Crystal & Space group & System & Method & Result \\
\hline
ScInN2 & P2/m & - & HSE06 & calculated band gap 2.68 eV \\
Pb2Zn3S2Se3 & R3m & fixed Hg2Zn3S2Se3 cell & r2SCAN+rVV10+SOC & calculated direct gap Eg,dir 1.139 eV \\
hafnium chromium nitride (Hf2CrN3) & Immm & - & HSE06 & lowest optical phonon frequency at Γ (imaginary shown as negative) 140.5 1/cm \\
cobalt gallium selenide (CoGa2Se4) & I-42m & -1.5% (001) biaxial strain & r2SCAN & max. Γ phonon freq. (computed cell) 295.0 1/cm; max. atomic spin moment ms 2.379 μ_B; energy relative to the unstrained structure 2.861 meV atom⁻¹; direction-averaged in-plane stress σip (positive for tension) -1.314 GPa \\